Calculated properties

crystal  symmetry  case  theory  remark  mean phonon-defect scattering rate from the mass change alone (0.5 THz) [ns⁻¹]  mean phonon-defect scattering rate from the mass change alone (1 THz) [ns⁻¹]  mean phonon-defect scattering rate from the mass change alone (1.5 THz) [ns⁻¹]  mean phonon-defect scattering rate from the mass change alone (2 THz) [ns⁻¹]  mean phonon-defect scattering rate from the mass change alone (3 THz) [ns⁻¹]  mean phonon-defect scattering rate from the mass change alone (4 THz) [ns⁻¹]
diamond-cubic Ge  Fd-3m  Cr on Ge's site, neutral, 2 unpaired electrons, 1e20 defects/cm³  HSE06 (partly with r2SCAN force constants) + T-matrix and Boltzmann transport  the same calculation in r2SCAN missed its lab check; leaves out scattering by the defect's spin or reorientation; from a small supercell, whose images affect the defect strongly  0.00084  0.015  0.093  0.68  3.3  2.7